Calculated properties

[r2SCAN] Ta at the Σ5 (310)[001] symmetric tilt grain boundary in fcc Cu, one solute atom per 0.81 nm² (remark: not checked against measurements): free-surface segregation energy from a substitutional site in bulk Cu (negative if bound) (solute at its most stable site on either fracture surface) = -0.34 eV